With r²SCAN+rVV10, we obtain for a Sb monomer at a close-packed step on Pt(100) (remark: the program warned about an electronic state) a dNN(Pt) at the step foot of 2.65 angstrom, a Bader partial charge at the base of the step of 0.81 e and a magnitude of the Hirshfeld spin moment at the step's foot of 0.00 μB.